Computed values

| Crystal | Symmetry | System | Theory | Remark | Result |
|---|---|---|---|---|---|
| gas-phase reaction MoCpMe(CO)3 + NH3 → MoMe(NH2)(CO)3 + CpH | - | - | transition-state theory on CCSD(T)//PBE0-D3(BJ) | not checked against measurements; the barrier from the reactants' complex may be much higher | log10 of the rate per molecule in s⁻¹ under 100 Pa of the co-reactant (200 °C) -22.3; log10 of the rate per molecule in s⁻¹ under 100 Pa of the co-reactant (300 °C) -17.9; log10 of the rate per molecule in s⁻¹ under 100 Pa of the co-reactant (400 °C) -14.8 |
| one Ta adatom on free-standing monolayer 1H-MoS2 with one Mo replaced by Nb | - | at the saddle point for penetration through the sheet | r2SCAN+rVV10 | - | shortest Ta-Nb distance 2.85 Å; deformation energy of the sheet 7.60 eV |
| Si–N bond-breaking reaction between HCl and Si(NHSiH3)2(OH)-NHSiH3 (silicon nitride in the cluster approximation) under aqueous conditions | - | microsolvated by 3 additional H2O, c(preassociated etchant) = 1 mol/L, associative path | LC-ωPBE-D3(BJ)/SMD//B3LYP-D4 | this method missed its lab check; ωB97M-V's Si-N barriers are far below those from measured etch rates | Gibbs energy barrier at 25 °C (largest rise from the reactants or any minimum reached first) 47.1 kJ/mol; log10 of the Eyring rate per bond in s⁻¹ (25 °C, 1 mol/L of preassociated etchant) 4.5 |
| a-SiO2 (4.1 OH/nm²) | - | (diethylamino)trimethylsilane adsorbed, simulation cell cross-section 1.45 nm² | r2SCAN+rVV10 | one patch of a glass that a learned potential made; the slab has a lower form | change in the cell's dipole moment on adsorption (positive if its positive end points outward) 0.51 e Å; zero-point correction to the adsorption energy 0.04 eV; harmonic entropy of adsorption (250 °C, 1 bar) -206 J/(mol K) |
| the reactant complex of the gas-phase reaction HfCpCl3 + Si(OH)(OSiH3)3 → Hf(OSi(OSiH3)3)Cl3 + CpH | - | singlet; second reactant: a molecular model of a lone silanol; surface modeled: silica | ωB97M-V//ωB97X-D3(BJ) | not checked against measurements | enthalpy at 298 K relative to the separated reactants -65.5 kJ/mol |
| single O atom inserted into amorphous Ta75Si25 | - | in one simulation cell, at the highest saddle point of the most favorable long-range diffusion path, 1.95, 2.00 and 2.07 Å from neighboring Ta atoms | r2SCAN meta-GGA | a learned potential made the glass | Bader charge of O -1.27 e; rough partial volume of O 7.6 Å³; largest displacement of a host atom (one of Ta) 0.39 Å |
| surface reaction CH3NCH(ad) → CH3N(ad) + CH(ad) on Si-terminated TiSi2(021) (C49 phase, axis order a < c < b) | - | - | harmonic transition-state theory on r2SCAN+rVV10//rev-vdW-DF2 | the same calculation in rev-vdW-DF2 missed its lab check on barriers | log10 of the forward rate constant in s⁻¹ (200 °C) 5.4; log10 of the forward rate constant in s⁻¹ (300 °C) 6.7; log10 of the forward rate constant in s⁻¹ (400 °C) 7.6; log10 of the backward rate constant in s⁻¹ (300 °C, per site at unit coverages) -3.9 |
| gas-phase reaction MoF5Cl → MoF5 + Cl | - | - | a collision-limit estimate on ωB97M(2)//PBE0-D3(BJ) | not checked against measurements | log10 of an upper bound on the high-pressure rate constant in s⁻¹ (200 °C) -4.7; log10 of an upper bound on the high-pressure rate constant in s⁻¹ (300 °C) -0.8; log10 of an upper bound on the high-pressure rate constant in s⁻¹ (400 °C) 1.9 |
| clean Ni(110) | - | 0.68 nm^2 surface supercell | rev-vdW-DF2//r2SCAN+rVV10 | its electronic state is in doubt | work function 4.78 eV |
| Ti(OiPr)4 adsorbed on bare Mo(110) | - | intact molecule, surface coverage 0.65 nm^-2 | rev-vdW-DF2 | - | shortest bond from adsorbate O to surface Mo 2.14 Å |
| HNMe2 adsorbed on W(110), with half a layer of O in threefold hollows (2×1) | - | coverage 0.88 per nm², intact | vdW-DF2 | not checked against measurements | adsorption energy (negative if bound) -1.01 eV |
| Si(110) at 1 ML H coverage (one H on every top-layer Si) | - | SnCl4 adsorbed, simulation cell cross-section 1.25 nm² | r2SCAN+rVV10 | - | change in the cell's dipole moment on adsorption (positive if its positive end points outward) -0.02 e Å; zero-point correction to the adsorption energy 0.01 eV; harmonic entropy of adsorption (250 °C, 1 bar) -154 J/(mol K) |
| Sn2Sc | I41/amd | relaxed using the r2SCAN functional | r2SCAN+SOC + Boltzmann transport with a constant mean free path | the same calculation in r2SCAN missed its lab check; so anisotropic that a polycrystal's value can lie far from the mean | ordinary weak-field Hall coefficient at 295 K (negative if electron-like) (field along a) -1.50 ×10⁻¹⁰ m³/C; ordinary weak-field Hall coefficient at 295 K (negative if electron-like) (field along c) -0.395 ×10⁻¹⁰ m³/C; ordinary weak-field Hall coefficient at 295 K (negative if electron-like) (averaged over directions) -1.13 ×10⁻¹⁰ m³/C |
| gas-phase reaction Te(NEtMe)2 + NH3 → Te(NH2)(NEtMe) + HNEtMe | - | - | r2SCAN-D4//PBE0-D3(BJ) | not checked against measurements | reaction enthalpy at 298 K 8.8 kJ/mol |
| InGaZnO4 (IGZO) | P2/m | nearest-neighbor N_{O}–N_{O} pair, chemically ordered cations, lowest-energy relaxed structure in each charge state | DD-r2SCAN | the supercell may bias an open shell's anisotropy; not checked against measurements | lowest principal value of the elastic dipole (positive if it expands the crystal) (charge +1, Fermi level at the valence band top) -5.8 eV; middle principal value of the elastic dipole (positive if it expands the crystal) (charge +1, Fermi level at the valence band top) -1.0 eV; highest principal value of the elastic dipole (positive if it expands the crystal) (charge +1, Fermi level at the valence band top) 17.4 eV |
| otherwise H-covered Si(001)-2×1 with unrebonded SB steps | - | reaction Br* + H* → HBr(g) (recombinative desorption) at two neighbouring atoms of a step's edge (Ge-Br and Ge-H), 4.73 nm² cell | HSE06-D3(BJ)//r2SCAN+rVV10 with a ωB97M-V cluster correction | not checked against measurements; a state with two lone dangling bonds may have a lower, spin-polarized form | reaction energy (to the adsorbed products, before desorption) 2.60 eV |
| ruthenium at a Σ5 coincidence-site-lattice symmetric tilt boundary in fcc Cu, (210) plane and [001] tilt axis | - | Cu-site substitution, solute areal density 3.5 nm⁻² | DFT (PBEsol) | the functionals differ on the solute's moment | magnetic moment of the Ru solute 0.00 μB |
| wurtzite AlN with Mg on 12.5% of the cation sites and Hf on 12.5% of the cation sites, with the dopants filling adjacent basal planes in turn | - | stress-free, Al36Mg6Hf6N48 cell, single domain | HSE06 hybrid DFT | not checked against measurements | elastic constant C11 337 GPa; elastic constant C12 122 GPa; elastic constant C13 113 GPa; elastic constant C33 317 GPa; elastic constant C44 81 GPa |
| MgO (magnesium oxide) | Fm-3m | Se_{O} center, uncharged | r2SCAN meta-GGA | - | on-site force constant of Se (in any direction) 23.8 eV/Å² |
| B3 aluminum arsenide | - | Ge_{Al} center, energetically preferred configuration in each charge state | r2SCAN meta-GGA | not checked against measurements | relaxation volume (charge 0) 5.2 Å³; slope of the formation energy with tensile biaxial strain in the (001) plane (charge 0) -26 meV/%; slope of the formation energy with tensile strain under uniaxial stress along [110] (charge 0) -13 meV/% |
| monoclinic (P21/c) ZrO2 with V on 12.5% of the cation sites and compensating vacancies on 3.12% of the cation sites | - | stress-free, one quasi-random Zr27V4O64 cell | r2SCAN+rVV10 | - | mean static permittivity (at fixed strain) 21.6; lowest principal static permittivity (at fixed strain) 17.7; middle principal static permittivity (at fixed strain) 22.8; highest principal static permittivity (at fixed strain) 24.3 |
| SiC (silicon carbide) | F-43m | C primary knock-on atom (PKA), E_PKA = 18.8 eV, one run, T = 0 K, 184 atoms, CN = 4 (Si), initial velocity ≈3° off [100] and 52° off the PKA→bonded neighbor vector, impact parameter b = 0.2 Å to C 4.3 Å ahead | PBEsol on r2SCAN geometries | not checked against measurements | potential energy over the perfect crystal's (at the trajectory's highest frame) 15.15 eV |
| self-localized holes in the peroxide configuration (q = +2) in an amorphous In-Zn-O network with 1 In to every 1 Zn | - | Fermi level at the conduction band minimum, against the perfect film | DD-PBE0 | a learned potential made the glass; not checked against measurements, and a related check on crystals missed | standard deviation over sites at the top of the valence band of the formation energy (charge +2) 0.50 eV |
| Al2Fe3Si4 | Cmcm | r2SCAN-relaxed structure, a < c < b | DFT (PBEsol) | - | product ρλ of resistivity and mean free path (constant mean free path, along a) 9.63 ×10⁻¹⁶ Ω m²; product ρλ of resistivity and mean free path (constant mean free path, along b) 190 ×10⁻¹⁶ Ω m²; product ρλ of resistivity and mean free path (constant mean free path, along c) 185 ×10⁻¹⁶ Ω m²; product ρλ of resistivity and mean free path (constant mean free path, from the conductivity's mean over directions) 26.2 ×10⁻¹⁶ Ω m² |
| thermal ALD of Al3Sc on Al/Sc-terminated Al3Sc(111) from ScCp3, then Al(CH3CH(CH2)CH3)3 | - | doses: 10 Pa for 2 s then 100 Pa for 10 s, with 5 s purges | a mean-field microkinetic model on RPBE//rev-vdW-DF2 (worse than guessing on published processes) | this model missed its lab check; the precursor already loosens a ligand as it lands; the model has no sink for the precursor's carbon, so any that stays limits growth; no growth of Al3Sc; that may be false, as this functional puts deposition too far uphill | net Al growth per cycle (100 °C) 0.00 atoms/nm²; net Sc growth per cycle (100 °C) 0.00 atoms/nm² |
| o-hafnium oxide | Pca21 | nearest-neighbor F_{O}–N_{O} pair, energetically preferred configuration in each charge state | r2SCAN meta-GGA | not checked against measurements | relaxation volume (charge 0) 2.3 Å³; slope of the formation energy with tensile biaxial strain in the (001) plane (charge 0) -23 meV/%; slope of the formation energy with tensile strain under uniaxial stress along [100] (charge 0) 2 meV/% |
| bare Ru(0001) | - | isopropoxodimethylaluminium adsorbed on a full inhibitor layer of aniline (bound by aniline → C6H6N* + ½ H2; 1.9 per nm²), less one molecule per cell,, 1.57 nm² cell, gas at 10 Pa | transition-state theory on r2SCAN+rVV10 | not checked against measurements; with estimated vibrations | log10 of the equilibrium fractional coverage by the intact molecule, ignoring reactions (250 °C) 0.0 |
| gas-phase dissociation Pd(allyl)H⁺ (rearranged) → PdH + allyl⁺ | - | - | ωB97M-V//ωB97X-D3(BJ) | not checked against measurements; unsure, as CCSD(T) disagrees | dissociation energy at 0 K 3.39 eV |
| single H atom bound to the Si-terminated tetragonal MoSi2(112) slab already carrying 9.7 N adatoms per nm² | - | cell cross-section 1.24 nm^2 | rev-vdW-DF2 | the surface itself rearranges; the layer rearranges into a lower form than its reference; may include a further rebuilding of the surface | net Bader charge on the adsorbate -0.63 e; work function change on adsorption 0.00 eV; highest harmonic wavenumber of the adsorbate 2121 cm-1 |
| gaseous Al(SH) | - | name: (sulfanyl)aluminium | r2SCAN-D4//ωB97X-D3(BJ) | not checked against measurements; more diffuse functions might bind the anion more | adiabatic electron affinity 0.50 eV; anion vertical detachment energy 0.55 eV |
| Ge-Si bond oxidation in an aqueous medium with H2SO5 as the oxidizing agent (SiGe represented by a Ge(SiH3)(OH)2-SiH3 cluster) | - | 3 more explicit waters, c(etchant) = 1 mol/L, etchant preassembled, oxidation in multiple steps | LC-ωPBE-D3(BJ)/SMD//B3LYP-D4 | this method missed its lab check; a lower path may exist; ωB97M-V's barriers for Ge and SiGe are far above those from measured etch rates | Gibbs energy barrier at 25 °C (largest rise from the reactants or any minimum reached first) 111.6 kJ/mol; log10 of the Eyring rate per bond in s⁻¹ (25 °C, 1 mol/L of preassociated etchant) -6.8 |
| yttrium-doped ZrO2, antipolar orthorhombic phase (Pbca), 6.25% of cation sites doped, 1.56% of oxygen sites vacant as compensation | - | unstressed, disorder represented by a single Zr30Y2O63 quasirandom cell | DFT-LDA | not checked against measurements | energy relative to the polar Pca21 phase -8.3 meV per formula unit |